Simulation summary

At the DFT (r2SCAN) level, Hf2ZrIrAu2Ga3 [Amm2] shows a plasma frequency of 2.74 eV, an RMS Fermi velocity of 3.90 ×10⁵ m/s, a ρ0 × λ of 27.2 ×10⁻¹⁶ Ω m², a lowest free-carrier plasma energy of 1.95 eV, a maximum plasma energy ħω_p of 3.82 eV and a best-axis ρλ of 13.0 ×10⁻¹⁶ Ω m².

According to DFT (r2SCAN), SnRuPr [Pnma] has a plasma frequency of 2.53 eV, an RMS Fermi velocity of 3.17 ×10⁵ m/s, a ρ0 × λ of 25.7 ×10⁻¹⁶ Ω m², a lowest free-carrier plasma energy of 1.87 eV, a maximum plasma energy ħω_p of 3.14 eV and a best-axis ρλ of 17.5 ×10⁻¹⁶ Ω m².